DFT results

Q: What does r²SCAN+rVV10//rev-vdW-DF2 give for HCOO overlayer on Mo(110) (1.12 nm² cell) (remark: lies above a mixture of thinner and denser layers in rev-vdW-DF2)?
A: The average formation energy per adsorbate at a coverage of 5.3 nm⁻², relative to gas-phase H2O, CH4 and H2 is 0.01 eV and the average formation energy per adsorbate at a coverage of 8.9 nm⁻², relative to gas-phase H2O, CH4 and H2 is 0.59 eV.

Task: estimate the optB88-vdW//rev-vdW-DF2 result for an adlayer of CHC on Ni/Si-terminated NiSi(010) (axes b < a < c) (1.16 nm² cell) (remark: not checked against measurements).
Answer: adlayer formation energy per adsorbate at 0.9/nm², with gaseous CH4 and H2 as reference states 2.84 eV

Q: What does r²SCAN+rVV10//rev-vdW-DF2 give for an adlayer of HCOO on Ru(0001) (1.02 nm² cell)?
A: The average formation energy per adsorbate at a coverage of 9.8 nm⁻², relative to gas-phase H2O, CH4 and H2 is 1.27 eV.

Task: estimate the RPBE//rev-vdW-DF2 result for SiF adlayer on Si-terminated C54-TiSi2(111) (1.36 nm² cell) (remark: not checked against measurements; lies above a mixture of thinner and denser layers in rev-vdW-DF2).
Answer: average formation energy per adsorbate at a coverage of 7.3 nm⁻², relative to gas-phase HF, SiH4 and H2 -0.98 eV